* Cs4Sr4P2BiAs (I4mm): r²SCAN+D3(BJ) hole conductivity effective mass (directional harmonic mean) 1.044 m0, maximum phonon frequency at Γ (simulation cell) 200.2 1/cm, formation energy referenced to the P4mm phases of Cs2Sr2PAs and Cs2Sr2PBi 2.628 meV per atom
* NaK2I2Br (Immm, no. 71): PBEsol (remark: doubtful) hole conductivity effective mass (directional harmonic mean) 1.073 m0
* SnSrS2 (Cm, no. 8): mBJ hole conductivity effective mass (directional harmonic mean) 0.192 m0
* PbSnCa6NF (F-43m, no. 216): mBEEF hole conductivity effective mass (directional harmonic mean) 0.107 m0, formation energy referenced to the Fm-3m phases of Ca6Pb2NF and Ca6Sn2NF 0.724 meV per atom